Calculated properties

Formula	Space group	Case	Method	Result
Na2ThAs2	P-3m1	-	MACE-MPA-0 (machine-learned potential)	volume 26.7 Å³/atom
TiCo4Cu3 intermetallic	I4/mmm, #139	at 9 GPa	DFT-PBEsol	magnetic moment per atom 0.52 μ_B/atom
Pd2Pt2Al intermetallic	I4/mmm, #139	+3% uniaxial deformation along [100]	DFT-PBEsol	calculated E_g 0.00 eV
WCo4Al3	I4/mmm	-	EAM (force field)	volume 13.5 Å³/atom